{"formula": "reduced-density amorphous InGaZnO4 (ρ = 4.75 g cm⁻³)", "case": "Ga atom (bonded to 5 O; 3.98 Å from the defect) at interstitial H (charge +1; as a hydroxyl; nearest metals Zn at 2.5 Å, In at 2.6 Å, Zn at 2.6 Å, In at 2.8 Å and In at 3.0 Å)", "xc": "HSE06 on r2SCAN geometries", "remark": "such values missed their lab check; a learned potential made the glass", "⁷¹Ga quadrupolar coupling constant C_Q [MHz]": 10.1}